Calculated properties

crystal & case & theory & N(E) within ~0.2 eV of E_F [states/eV per atom] & Fermi-surface average of v_F [10⁵ m/s] \\
\hline
purple plague (AuAl2) & at 1.5 GPa & rSCAN & 0.287 & 11.39 \\